DFT results

MoSi2-type HfPd2 by DFT (PBEsol) -> E_form -0.8 eV per atom